* In₂GaSe₂S (Cm, #8), isolated sheet, 2 monolayers: PBE+D3 (remark: doubtful) electron affinity 4.4 eV
* Li₄C₂PN₃ (Amm2, #38), (110)-oriented surface, t_film = 6.0 Å: PBEsol surface energy 0.2 J/m²